Computed values

r²SCAN gives Mo on Ru's site in amorphous Ru50Ti50 (mean over sites) (remark: a learned potential made the glass) an atoms-in-molecules (AIM) charge on Mo of -0.45 e, a Bader region volume of the Mo atom of 18.7 Å³, a Mo magmom of 0.0 Bohr magnetons and a d$_{min}$(Mo–X), X = any neighbouring atom of 2.54 Å.
r²SCAN predicts that Mo on Ti's site in amorphous Ti42Si8N50 (mean over sites) (remark: a learned potential made the glass) has an atoms-in-molecules (AIM) charge on Mo of 1.20 e, a Bader region volume of the Mo atom of 13.9 Å³, a Mo magmom of 0.0 Bohr magnetons and a d$_{min}$(Mo–X), X = any neighbouring atom of 2.04 Å.